Simulation summary

EAM (force field) predicts that TaNi$_{5}$ (space group Cmmm) (remark: without LO-TO splitting) has an ω$_{max}$(Γ) of 302 cm-1.

DFT (r2SCAN) predicts that BaSr$_{2}$NiO$_{4}$ (space group C2/c) (remark: without LO-TO splitting) has an ω$_{max}$(Γ) of 632 cm-1.

MACE-MPA-0+D3(BJ) (machine-learned potential) gives Sn3GeS2Se6 (space group P3m1) (+1.6% biaxial strain in the (0001) plane) (remark: without LO-TO splitting) an ω$_{max}$(Γ) of 299 cm-1.

DFT (r2SCAN) gives Pb$_{2}$Se$_{3}$S (space group Fmm2) (remark: without LO-TO splitting) an ω$_{max}$(Γ) of 370 cm-1.